Simulation summary

formula  space group  functional  enthalpy of formation [eV/atom]
Ti11V13O54  P-1  r²SCAN+U  -2.67
Ga2TaSe5  P1  r²SCAN+rVV10  -0.72